Calculated properties

a-InGaZnO (In:Ga:Zn = 3:2:1), O atom (bonded to 3 In and 1 Zn at 1.89 to 2.41 Å), defect-free, quenched sample 8 by HSE06 on r²SCAN geometries (remark: such values missed their lab check; a learned potential made the glass) => quadrupole coupling C_Q of ¹⁷O 2.61 MHz
amorphous In-Zn oxide (In:Zn = 1:3), O atom (bonded to 2 In and 2 Zn; 3.00 Å from the defect) at an O vacancy holding one H (charge -1; as H on metal; the missing O was bonded to 1 In and 3 Zn; nearest metals Zn at 1.3 Å, In at 2.0 Å, Zn at 2.1 Å, Zn at 2.3 Å and Zn at 3.1 Å) by r2SCAN meta-GGA (remark: such values missed their lab check; a learned potential made the glass; it may ionize in a larger cell; metals trap two of the electrons, and in HSE06 such forms are almost never as stable as charge +1) => quadrupole coupling C_Q of ¹⁷O 4.00 MHz, field-gradient asymmetry η 0.19
a-Ga-Zn-O (cation ratio Ga:Zn = 2:1), O atom (bonded to 2 Ga and 1 Zn at 1.85 to 1.90 Å) (the higher in coupling of 2 such), defect-free, quenched sample 3 by r2SCAN meta-GGA (remark: such values missed their lab check; a learned potential made the glass) => quadrupole coupling C_Q of ¹⁷O 5.74 MHz, field-gradient asymmetry η 0.15
a-Ga-Zn-O (cation ratio Ga:Zn = 1:2), O atom (bonded to 1 Ga and 3 Zn; 2.94 Å from the defect) at an O vacancy holding one H (charge +1; as H on metal; the missing O was bonded to 1 Ga and 3 Zn; nearest metals Ga at 1.8 Å, Zn at 2.3 Å, Zn at 2.4 Å, Zn at 2.5 Å and Zn at 3.6 Å) by LAK on r²SCAN geometries (remark: such values missed their lab check; a learned potential made the glass; the sign means little, as η is near 1) => quadrupole coupling C_Q of ¹⁷O -1.44 MHz
a-In-Ga-O (cation ratio In:Ga = 1:5), O atom (bonded to 1 In and 2 Ga at 1.85 to 2.14 Å), defect-free, quenched sample 3 by HSE06 on r²SCAN geometries (remark: such values missed their lab check; a learned potential made the glass) => quadrupole coupling C_Q of ¹⁷O 5.77 MHz
a-InGaZnO (In:Ga:Zn = 2:1:2), O atom (bonded to 1 In and 3 Zn; 3.55 Å from the defect) at an O vacancy with one H 2.2 Å away (charge -1; as H on metal; the missing O was bonded to 3 In and 1 Ga; the metals nearest to the vacant site are Ga at 1.6 Å, In at 2.2 Å, In at 2.5 Å, In at 2.5 Å and Ga at 3.4 Å) by HSE06 on r²SCAN geometries (remark: such values missed their lab check; a learned potential made the glass; it may ionize in a larger cell; metals trap two of the electrons, and in HSE06 such forms are almost never as stable as charge +1; the sign means little, as η is near 1) => quadrupole coupling C_Q of ¹⁷O -2.60 MHz
a-Ga-Zn-O (cation ratio Ga:Zn = 1:1), O atom (bonded to 2 Ga and 1 Zn; 2.04 Å from the defect) at an O vacancy (charge 0; the missing O was bonded to 2 Ga and 2 Zn; nearest metals Ga at 1.2 Å, Ga at 1.6 Å, Zn at 2.4 Å, Zn at 2.4 Å and Zn at 3.4 Å) by LAK on r²SCAN geometries (remark: such values missed their lab check; a learned potential made the glass) => quadrupole coupling C_Q of ¹⁷O 5.09 MHz
a-InGaZnO (In:Ga:Zn = 1:2:1), O atom (bonded to 2 In and 2 Zn; 3.79 Å from the defect) at an O vacancy holding one H (charge -1; as H on metal; the missing O was bonded to 1 In, 1 Ga and 1 Zn; nearest metals Ga at 1.8 Å, Zn at 2.1 Å, In at 2.6 Å, Zn at 3.0 Å and Ga at 3.2 Å) by LAK on r²SCAN geometries (remark: such values missed their lab check; a learned potential made the glass; it may ionize in a larger cell; metals trap two of the electrons, and in HSE06 such forms are almost never as stable as charge +1) => quadrupole coupling C_Q of ¹⁷O 1.08 MHz
a-InGaZnO (In:Ga:Zn = 2:3:1), O atom (bonded to 3 Ga at 1.86 to 1.99 Å), defect-free, quenched sample 4 by r2SCAN meta-GGA (remark: such values missed their lab check; a learned potential made the glass) => quadrupole coupling C_Q of ¹⁷O 3.78 MHz, field-gradient asymmetry η 0.67
amorphous In-Ga-Zn oxide (In:Ga:Zn = 3:1:1), O atom (bonded to 3 In and 1 Ga; 3.51 Å from the defect) at interstitial H (charge -1; as a hydroxyl; nearest metals Ga at 2.5 Å, In at 2.7 Å, Ga at 2.7 Å, In at 2.9 Å and Ga at 3.1 Å) by HSE06 on r²SCAN geometries (remark: such values missed their lab check; a learned potential made the glass; it may ionize in a larger cell; metals trap two of the electrons, and in HSE06 such forms are almost never as stable as charge +1; includes a lasting rearrangement of the glass) => quadrupole coupling C_Q of ¹⁷O 4.34 MHz
amorphous In-Ga-Zn oxide (In:Ga:Zn = 1:3:6), O atom (bonded to 4 Zn; 3.69 Å from the defect) at an O vacancy (charge 0; the missing O was bonded to 1 Ga and 3 Zn; nearest metals Zn at 1.5 Å, Ga at 1.6 Å, Zn at 2.0 Å, Zn at 2.7 Å and Zn at 3.5 Å) by LAK on r²SCAN geometries (remark: such values missed their lab check; a learned potential made the glass) => quadrupole coupling C_Q of ¹⁷O 1.96 MHz
amorphous In-Ga-Zn oxide (In:Ga:Zn = 5:1:6), O atom (bonded to 1 In and 3 Zn at 1.90 to 2.38 Å), defect-free, quenched sample 7 by HSE06 on r²SCAN geometries (remark: such values missed their lab check; a learned potential made the glass) => quadrupole coupling C_Q of ¹⁷O -2.73 MHz